Simulation summary

vitreous Nb2O5, reaction Nb-O + HF → Nb-F + H-O of one molecule with one Nb-O bond, at one 1.9 Å bond picked as typical, with the attacked Nb bonded to 6 O, and the leaving O to 3 Nb at angles of 106° and 131° to the bond, with the molecule beside it, before it reacts; r2SCAN+rVV10 (remark: a learned potential made the glass; other bonds change too); distance from the attacked Nb to the leaving O: 1.94 Å; distance from the attacked Nb to the molecule's F: 3.48 Å; distance from the molecule's F to the transferred H: 0.97 Å; distance from the leaving O to the transferred H: 1.65 Å